* post-reactive complex in the gas-phase reaction of W(CH3O)2F4 with CH3OH to give W(CH3O)3F3 and HF, singlet: ωB97X-D3(BJ) d(W–F) for the bond broken by the reaction 3.86 Å, MBO(W–F) for the bond broken during the reaction 0.03, d(H–O) for the bond broken by the reaction 3.30 Å, MBO(H–O) for the bond broken during the reaction 0.00, distance between the W and O atoms that become bonded in the reaction 1.84 Å, W-O MBO (bond formed on reaction) 1.25
* gas-phase proton-transfer reaction WF6 + CH3SH → W(CH3S)F5 + HF: ωB97X-D3(BJ) r(W–F) of the reacting bond in the first reactant 1.84 Å, W–F Mayer bond order in the first reactant (reacting bond) 1.09, Hirshfeld stockholder charge of the first reactant's tungsten atom 0.99 e, length of the hydrogen–sulfur bond that reacts in the second reactant 1.34 Å, Mayer bond order in reactant 2 of the H–S bond involved in the reaction 0.98